barium yttrium silver sulfide (Ba2YAg5S6) (C2/m), positive charge carriers (holes) by HSE06 with spin–orbit coupling => thermopower at 900 K for a doping level of 1e+18 cm⁻³ 672 μV K⁻¹, thermopower at 900 K for a doping level of 1e+19 cm⁻³ 475 μV K⁻¹, thermopower at 900 K for a doping level of 1e+20 cm⁻³ 283 μV K⁻¹, thermopower at 900 K for a doping level of 1e+21 cm⁻³ 132 μV K⁻¹
GaZr2P3O12 (R-3c), positive charge carriers (holes) by HSE06 with spin–orbit coupling (remark: The holes are so heavy that they may hop rather than move in bands, which the calculation assumes) => thermopower at 900 K for a doping level of 1e+18 cm⁻³ 768 μV K⁻¹, thermopower at 900 K for a doping level of 1e+19 cm⁻³ 569 μV K⁻¹, thermopower at 900 K for a doping level of 1e+20 cm⁻³ 370 μV K⁻¹, thermopower at 900 K for a doping level of 1e+21 cm⁻³ 162 μV K⁻¹